Simulation summary

We ran PBE0-D3(BJ)//ωB97X-D3(BJ) on gaseous MnCp(CO)2(NCMe) (name: (acetonitrile)dicarbonyl(cyclopentadienyl)manganese) (remark: not checked against measurements; the double hybrid and the other functionals disagree; the ion may have a lower form) and found that its adiabatic EA (anion relaxes to weakly associated fragments) is 0.78 eV.

We ran B2GP-PLYP-D3(BJ)//ωB97X-D3(BJ) on gaseous CoCp(thf) (name: (cyclopentadienyl)(tetrahydrofuran)cobalt) (remark: not checked against measurements; the ion is at best metastable; a dipole-bound anion wouldn't show in this basis) and found that its adiabatic EA (anion relaxes to weakly associated fragments) is -0.30 eV.

When gaseous TaO(OH) (name: hydroxooxotantalum) is calculated with CCSD(T)//ωB97X-D3(BJ) (remark: not checked against measurements; lacks much of the ion's spin-orbit lowering), the adiabatic electron affinity (EA_a) is 1.20 eV.

When gaseous MoCp(CO)2 (name: dicarbonyl(cyclopentadienyl)molybdenum) is calculated with r²SCAN-D4//ωB97X-D3(BJ), the adiabatic electron affinity (EA_a) is 1.64 eV.